First-principles data

HSE06+D3 run on Li3RhH4 (space group #63) finished: formation energy = -0.55 eV/atom
r²SCAN+rVV10 run on AcPtGe3 (space group #107) finished: formation energy = -0.81 eV/atom
r2SCAN run on Hf5Sn3 (space group #193) finished: formation energy = -0.44 eV/atom
PBEsol run on Sc4RhIn (space group F-43m) finished: formation energy = -0.55 eV/atom